Simulation summary

Crystal & Symmetry & Case & Functional & Calculated direct band gap [eV] \\
\hline
LiAgGa2S4 & I-42m & -1.2% biaxial strain in the (001) plane & PBE & 1.646 \\
InAl3N4 & P3m1 & - & GW (G₀W₀@PBEsol) & 2.410 \\